{"compound": "CFe₂NTi₄", "space_group": "P-3m1, No. 164", "method": "SevenNet-0 (machine-learned potential)", "remark": "without LO-TO splitting", "maximum zone-center phonon frequency (no LO-TO splitting) [cm⁻¹]": 545}
{"compound": "CaMnPb₂", "space_group": "I-4m2, No. 119", "system": "under biaxial strain of -1% in the (001) plane", "method": "DFT (PBE)", "V/N [Å³ per atom]": 27}
{"compound": "BN₂Sc", "space_group": "P-3m1, No. 164", "method": "DFT-LDA", "enthalpy of formation [eV per atom]": -0.5}
{"compound": "BaAu4Sb2", "space_group": "R-3m", "method": "DFT (PBE)", "density of states within about 0.2 eV of the Fermi energy [states/eV per atom]": 0.255}
{"compound": "ordered SnS₁.₅Se₀.₅", "space_group": "Cm, No. 8", "system": "under biaxial strain of -1.2% in the (100) plane", "method": "BLYP+D3(BJ)", "calculated bandgap energy [eV]": 0.6}
{"compound": "ordered InP₀.₂₅As₀.₅Sb₀.₂₅", "space_group": "Amm2, No. 38", "system": "ε_[010] = -1.6%, uniaxial", "method": "DFT (PBE)", "E(ε) − E(0) [meV per atom]": 1.651, "uniaxial stress σ (positive in tension) [GPa]": -1.087}
{"compound": "InNPSc", "space_group": "P3m1, No. 156", "system": "under biaxial strain of +2.25% in the (0001) plane", "method": "DFT (PBE)", "lattice strain perpendicular to the (0001) planes [%]": -1.873}
{"compound": "CaZnO2", "space_group": "P3m1", "system": "-1.5% biaxial strain in the (11-20) plane", "method": "DFT-LDA", "remark": "without LO-TO splitting", "maximum zone-center phonon frequency (no LO-TO splitting) [cm⁻¹]": 541}
{"compound": "rock-salt TiC", "space_group": "Fm-3m", "method": "PW91", "density of states within about 0.2 eV of the Fermi energy [states/eV per atom]": 0.150, "⟨vF⟩ [10⁵ m/s]": 5.668}
{"compound": "ordered Sn₀.₁Si₀.₄Ge₀.₅", "space_group": "Imm2, No. 44", "system": "+2% equibiaxial strain in (001), other strain components zero", "method": "PET-OMAD-S (machine-learned potential)", "E(ε) − E(0) [meV per atom]": 8.435, "average in-plane stress (tensile positive) [GPa]": 2.886}
{"compound": "AlCa₂NbO₆", "space_group": "P4/mmm, No. 123", "method": "DFT (PBE)", "shear modulus (VRH average) [GPa]": 97.60, "E_Hill [GPa]": 246.1, "stiffness matrix element C11 [GPa]": 354.0, "stiffness matrix element C12 [GPa]": 89.66, "stiffness matrix element C13 [GPa]": 94.07}
{"compound": "ordered Ge₀.₇₅Si₀.₂₅O₂", "space_group": "Immm, No. 71", "method": "DFT (PBE)", "V/N [Å³ per atom]": 9}